DFT results

NbRb3O4 (space group Imm2, #44); r²SCAN (remark: without LO-TO splitting); highest phonon wavenumber at q = 0 (without LO–TO splitting): 841 1/cm
Al2Mo3W3 (space group P-4m2, #115); GGA-PBEsol (remark: without LO-TO splitting); highest phonon wavenumber at q = 0 (without LO–TO splitting): 351 1/cm
SnIr2Y (space group I4/mmm, #139); r²SCAN (remark: without LO-TO splitting); highest phonon wavenumber at q = 0 (without LO–TO splitting): 227 1/cm
In2CuCa (space group Cmcm, #63), 0.5 GPa; r²SCAN (remark: without LO-TO splitting); highest phonon wavenumber at q = 0 (without LO–TO splitting): 188 1/cm
Ga2InAlS4Se2 (space group P1, #1), under uniaxial strain of +0.8% in the [010] direction; HSE (remark: without LO-TO splitting); highest phonon wavenumber at q = 0 (without LO–TO splitting): 433 1/cm
Hg5Se4Te (space group R3m, #160), under uniaxial strain of +2.4% in the [0001] direction; SevenNet-0 (machine-learned potential) (remark: without LO-TO splitting); highest phonon wavenumber at q = 0 (without LO–TO splitting): 155 1/cm
BeO2 (space group Pa-3, #205); r²SCAN (remark: without LO-TO splitting); highest phonon wavenumber at q = 0 (without LO–TO splitting): 964 1/cm
SnCuZr (space group P63mc, #186), under biaxial strain of +0.5% in the (0001) plane; PET-OMAD-S (machine-learned potential) (remark: without LO-TO splitting); highest phonon wavenumber at q = 0 (without LO–TO splitting): 211 1/cm
NiGe (space group Pmmn); BEEF-vdW (remark: without LO-TO splitting); highest phonon wavenumber at q = 0 (without LO–TO splitting): 231 1/cm
CsMgAgS2 (space group Cmme); HSE (remark: without LO-TO splitting); highest phonon wavenumber at q = 0 (without LO–TO splitting): 381 1/cm
kotulskite (PdTe), under biaxial strain of -0.5% in the (0001) plane; N12 (remark: without LO-TO splitting); highest phonon wavenumber at q = 0 (without LO–TO splitting): 183 1/cm
HgP2 (space group I4122); GGA-PBEsol (remark: without LO-TO splitting); highest phonon wavenumber at q = 0 (without LO–TO splitting): 450 1/cm
WAl (space group Cmcm); PET-MAD-S 1.6 (machine-learned potential) (remark: without LO-TO splitting); highest phonon wavenumber at q = 0 (without LO–TO splitting): 424 1/cm
ZnCd3Se3Te (space group Cm, #8), under uniaxial strain of +0.75% in the [100] direction; HSE (remark: without LO-TO splitting); highest phonon wavenumber at q = 0 (without LO–TO splitting): 189 1/cm
AlCu2Ti (space group F-43m, #216); HSE (remark: without LO-TO splitting); highest phonon wavenumber at q = 0 (without LO–TO splitting): 349 1/cm
CuIn2SbSe2 (space group I-4m2); PET-OMat-S+D3(BJ) (machine-learned potential) (remark: without LO-TO splitting); highest phonon wavenumber at q = 0 (without LO–TO splitting): 198 1/cm